DFT results

[HSE06 hybrid DFT] α-quartz SiO2 (space group P3221, trigonal), defect pair of a substitutional sulfur impurity at the oxygen site and a substitutional tin impurity at the silicon site, charge -1, spin 1/2, about C1 symmetry, nucleus: O with 1 Si at 1.58 Å and 1 Sn at 1.98 Å, 1.98 Å from the atom with the most spin: a_iso(¹⁷O) = -36.9 MHz, ¹⁷O anisotropic hfi parameter (A∥ − a)/2 = -5.63 MHz, electric quadrupole interaction constant eQV_zz/h of O-17 = -4.48 MHz, asymmetry parameter of the electric-field-gradient (EFG) tensor = 0.58, integrated spin magnetization in the atom's Voronoi volume = 0.035 electrons, N_s↑ − N_s↓ in the atom's PAW sphere = 0.004 electrons
[rev-vdW-DF2] CH3Cl_ads → CH3_ads + Cl_ads on aluminum-terminated Ni2Al3(10-11) (remark: this method missed its lab check): forward activation barrier from the adsorbed reactant = 0.25 eV, E_TS relative to the gas-phase reactant = -0.21 eV
[DFT-LDA] perovskite BaTiO3 supercell of 8 formula units with 1 Ba replaced by Bi and another 1 by Na, lowest-energy config. found, stress = 0, SG P4mm, pseudocubic a ≤ b ≤ c (remark: not checked against measurements; functionals give different space groups; includes local shifts around the defects): site-averaged Ti polar displacement δ_a = 0.000 Å, average b-axis polar displacement of titanium atoms = 0.000 Å, mean polar off-centring of titanium along the c axis = 0.177 Å
[rev-vdW-DF2] Pd(111) (clean surface), ordered monolayer of the phosphonic acid C10H6F17O3P (R-PO(OH)2 → RPO3H* + ½ H2, R = 1H,1H,2H,2H-perfluorodecyl), surface density 3.81 molecules per nm², 1 in each cell (remark: r2SCAN+rVV10's magnetism here may be an artefact): N_gauche in the tails = 0 per cell, average number of molecule–surface bonds = 2 per molecule, average O(molecule)–Pd(surface) bond distance = 2.13 Å
[HSE06 hybrid DFT] antiferrodistortive SrTiO3, substitutional ruthenium impurity at the titanium site, charge +2, spin 1, about C1 symmetry, nucleus: O with 1 Ru at 1.87 Å, 1 Ti at 2.12 Å and 3 Sr at 2.71 to 2.81 Å, 1.87 Å from the atom with the most spin (remark: some of the distortion may be the host's own): a_iso(¹⁷O) = -3.21 MHz, ¹⁷O anisotropic hfi parameter (A∥ − a)/2 = -9.71 MHz, integrated spin magnetization in the atom's Voronoi volume = 0.084 electrons, N_s↑ − N_s↓ in the atom's PAW sphere = 0.001 electrons, p-projected spin magnetization within the atom's PAW sphere = 0.062 electrons
[r²SCAN on r²SCAN+rVV10 geometries] WSe2 (2H polytype, P63/mmc) containing 6.7×10²⁰ Cl atoms per cm³ on 2.08% of its Se lattice sites, layered bulk crystal, periodic neutral dopants, pristine r2SCAN+rVV10 cell, no SOC (remark: not checked against measurements): electron–dopant scattering potential (rms matrix element × cell volume) for states 0.64 Å⁻¹ apart and 0.01 eV from the band edge = 38 eV Å³
[r²SCAN ΔSCF] wurtzite AlN (space group P63mc), B on Al's site next to Sc on Al's site, charge 0, atom: B with 4 N at 1.62 to 1.72 Å, part of the defect (remark: such values missed their lab check, which had only other elements): B 1s XPS chemical shift vs. B on the Al site (q = 0) = -0.08 eV, initial-state contribution to the B 1s core-level shift relative to substitutional B on the Al site in charge state 0 = -0.09 eV, core-hole screening contribution to the B 1s binding-energy shift with respect to substitutional B_Al with charge 0 = 0.01 eV
[HISS] V_O with 2 N substituting for 2 adjacent O, near the amorphous Al2O3/amorphous InGaZnO4 interface, at a depth of 0.4 Å in amorphous Al2O3 from interface 2 (remark: one site in one model; a metastable level in HSE06; involves a charge at which two N have bonded as N2 or its anion; a nearby site is lower; a lower state of another sort isn't counted; includes a wider rearrangement of the stack; an unsure charge correction; the same calculation in HSE06 missed its lab check): +5/+4 trap level above the valence band edge of amorphous InGaZnO4 = 2.76 eV
[PBEsol on rescaled r²SCAN geometries] ScAl (space group Pm-3m, cubic), freestanding 0.48-nm-thick (110)-oriented thin film, 2-layer slab: Fermi-level DOS per atom = 0.828 states/(eV atom)
[r2SCAN meta-GGA] a-InGaZnO (In:Ga:Zn = 2:1:1), In atom (bonded to 5 O; to 6 O without the defect; 3.23 Å from the defect) at an O vacancy holding two H (charge 0; as two H on metals; the missing O was bonded to 3 In; nearest metals In at 1.9 Å, In at 2.1 Å, In at 2.3 Å, In at 3.1 Å and Ga at 3.4 Å) (remark: such values missed their lab check, which had only other elements; a learned potential made the glass): quadrupole coupling constant C_Q of ¹¹⁵In = 256 MHz, EFG tensor asymmetry = 0.29
[r2SCAN meta-GGA] initially bare amorphous HfO2, then modified (added HCl: 5.0 per nm²), recoil ejection of HfCl3 from the surface, kick along the outward normal to the group HfCl3 as a whole with ligands that it shared with its neighbours, which has 3 Hf-O and 2 Cl-Hf bonds to the surface and whose Hf lies 2.27 Å below the highest atom, 1.19 nm² cell at 0 K (remark: not checked against measurements; a learned potential made the glass): ΔE for removal of neutral HfCl3 to infinity (all atoms frozen) = 12.99 eV
[ωB97X-D3(BJ)] gas-phase abstraction Ir(CH3NC(CH3)NCH3)(CO)2 + OH → Ir(CH3NC(CH3)NCH2)(CO)2 + H2O, Me-amd: N,N'-dimethylacetamidinate: Hirshfeld charge q(Ir) in the first product = 0.03 e, O-H bond length in the second product (bond formed by the reaction) = 0.96 Å, O-H Mayer BO (bond formed, product 2) = 1.00, q(O) (Hirshfeld, second product) = -0.33 e